{"formula": "the third intermediate in the aqueous cleavage of the Si-Si bond of SiF3-SiF3 (a cluster model of silicon) by F⁻", "case": "3 further explicit waters, etchant at 1 mol/L, associative path; at this point: with the bond broken and a new group on the center", "xc": "ωB97M-V/SMD//B3LYP-D4", "IAO-derived charge of the silicon center [e]": 2.08, "q_IAO(leaving Si) [e]": 0.96, "Si-O WBO (newly formed bond)": 0.58}